Computed values

When a-B19Ir7Ni24Zr50 is calculated with DFT (r2SCAN) (remark: a learned potential made the glass; the density missed its lab check), the Young's modulus is 93.131 GPa, the mean coordination by solid-angle shells is 11.563 and the mean bond length by solid-angle shells is 2.822 Å. We ran DFT (r2SCAN) on non-crystalline S34Sb19Se47 and found that its static dielectric constant is 9.885. We ran DFT (r2SCAN) on Pt2Y3Zn4 (C2/m) and found that its field gradient Vzz (Pt) is 33.9 ×10²¹ V/m² and its field gradient's asymmetry (Pt) is 0.24. We ran DFT (r2SCAN) on Mg3NiPt2Y3 (P-62m) and found that its field gradient Vzz (Pt) is 16.7 ×10²¹ V/m² and its field gradient's asymmetry (Pt) is 0.00. We ran r2SCAN with spin–orbit coupling on RbMnScSe3 (Cmcm) and found that its orbital moments (spins along [0.03 1 0], Mn) is 0.021 μB and its orbital moments (spins along [1 0 0], Mn) is 0.020 μB. We ran r2SCAN with spin–orbit coupling on GeHfTe (P4/nmm) (remark: The undoped crystal's own electrons and holes change the coefficient by 10 μV/K or more up to 10²¹ per cm³ at 300 K, up to 10²¹ at 600 K and up to 10²¹ at 900 K, and the second set's often at heavier doping and lower temperature too. Those values, of which some even have their sign reversed, hang on the overlap, and on giving electrons and holes the same relaxation time. r2SCAN can close a real gap. HSE06 gives these bands no gap) and found that its undoped Seebeck coefficient (a, 300 K) is 1 μV/K, its undoped Seebeck coefficient (a, 600 K) is 1 μV/K, its undoped Seebeck coefficient (a, 900 K) is 5 μV/K, its undoped Seebeck coefficient (c, 300 K) is -9 μV/K, its undoped Seebeck coefficient (c, 600 K) is -16 μV/K and its undoped Seebeck coefficient (c, 900 K) is -19 μV/K. When an YRh5 contact to 6H-SiC(000-1) is calculated with DFT (r2SCAN), the interface energy is -0.55 J/m². We ran r2SCAN+U+rVV10 on TlFe2AuI8 (C2/m) and found that its field gradient Vzz (Au) is -13.3 ×10²¹ V/m² and its field gradient's asymmetry (Au) is 0.54. We ran HSE06 with spin–orbit coupling on O3Pb2 (Cmcm) and found that its undoped conductivity over relaxation time (a, 900 K) is 8.9e-05 ×10¹⁸ per Ω m s, its undoped conductivity over relaxation time (b, 900 K) is 9.1e-05 ×10¹⁸ per Ω m s and its undoped conductivity over relaxation time (c, 900 K) is 8.1e-05 ×10¹⁸ per Ω m s. We ran DFT (r2SCAN) on Au2SnSr2 (Immm) and found that its field gradient Vzz (Au) is 37.3 ×10²¹ V/m² and its field gradient's asymmetry (Au) is 0.13. We ran r2SCAN with spin–orbit coupling on holes in As2Ge3Te6 (R-3m) (remark: The undoped crystal's own electrons and holes change the coefficient by 10 μV/K or more up to 10¹⁸ per cm³ at 300 K, up to 10¹⁹ at 600 K and up to 10²⁰ at 900 K, and the second set's often at heavier doping and lower temperature too. Those values hang on the gap, and on giving electrons and holes the same relaxation time. r2SCAN usually makes a gap too narrow) and found that its Seebeck coefficient at 600 K (doping 1e+18 per cm³) is 78 μV/K, its Seebeck coefficient at 600 K (doping 1e+19 per cm³) is 161 μV/K, its Seebeck coefficient at 600 K (doping 1e+20 per cm³) is 214 μV/K and its Seebeck coefficient at 600 K (doping 1e+21 per cm³) is 75 μV/K. When CaGaIn6 (P4/mmm) is calculated with DFT (r2SCAN), the energy above hull is 80 meV/atom. We ran r2SCAN with spin–orbit coupling on holes in CoPS (Pbca) (remark: The undoped crystal's own electrons and holes change the coefficient by 10 μV/K or more up to 10¹⁸ per cm³ at 900 K, and the second set's often at heavier doping and lower temperature too. Those values hang on the gap, and on giving electrons and holes the same relaxation time. r2SCAN usually makes a gap too narrow. HSE06 gives these bands a gap of 1.88 eV) and found that its highest power factor over relaxation time (600 K) is 32 ×10¹⁰ W/(m K² s) and its highest power factor over relaxation time (900 K) is 48 ×10¹⁰ W/(m K² s). We ran r2SCAN with spin–orbit coupling on Br6TcTl2 (Fm-3m) and found that its orbital moments (spins along c, Tc) is 0.030 μB, its orbital moments (spins along c, Br) is 0.003 μB, its orbital moments (spins along a, Tc) is 0.030 μB and its orbital moments (spins along a, Br) is 0.003 μB. We ran r2SCAN+rVV10 on the copper tantalum telluride (110) [P-43m]/SrP(10-10) [P-62m] interface and found that its work of separation is 1.17 J/m² and its interface dipole is 1.58 eV. When the 193Ir Mössbauer spectrum of ScFeIr (Imma) is calculated with DFT (r2SCAN), the quadrupole splitting (Ir) is -4.21 mm/s, the field gradient Vzz (Ir) is -26.8 ×10²¹ V/m² and the field gradient's asymmetry (Ir) is 0.34. When MnPtRuTa (Pmmm) is calculated with r2SCAN with spin–orbit coupling, the orbital moments (spins along b, Ta) is -0.045 μB, the orbital moments (spins along b, Mn) is 0.017 μB, the orbital moments (spins along b, Ru) is 0.005 μB, the orbital moments (spins along c, Ta) is -0.057 μB and the orbital moments (spins along c, Mn) is -0.005 μB. We ran DFT (r2SCAN) on BaFe4O8Sr (Cmc21) and found that its magnon bandwidth is 169 meV, its fastest magnon speed is 48 km/s and its slowest magnon speed is 35 km/s. We ran r2SCAN+rVV10 on antimony(0001)/Si-terminated cobalt monosilicide (111) and found that its work of adhesion (at most twice the metal's surface energy) is 0.43 J/m². When holes in BeS (P63mc) is calculated with HSE06 with spin–orbit coupling, the Seebeck coefficient at 900 K (doping 1e+18 per cm³) is 725 μV/K, the Seebeck coefficient at 900 K (doping 1e+19 per cm³) is 527 μV/K, the Seebeck coefficient at 900 K (doping 1e+20 per cm³) is 333 μV/K and the Seebeck coefficient at 900 K (doping 1e+21 per cm³) is 154 μV/K. When GaIn3 (Cmcm) is calculated with DFT (r2SCAN), the energy above hull is 62 meV/atom. When a Fe_In center in InO3Pr perovskite (in the growth regime where the defect forms most readily) is calculated with r2SCAN with HSE06 band edges, the formation energy with Fermi level at valence band top (charge +1) is -1.03 eV. We ran r2SCAN with spin–orbit coupling on LaFeP2 (P4/nmm) and found that its orbital moments (spins along [1 −1 0], Fe) is 0.079 μB and its orbital moments (spins along [110], Fe) is 0.065 μB. We ran r2SCAN+rVV10 shifted to the HSE06 gap on Ga2Te5 (C2/m) and found that its direct absorption at 589 nm is 16 per μm and its efficiency of an ideal solar cell 0.5 μm thick by direct absorption is 17.2 %.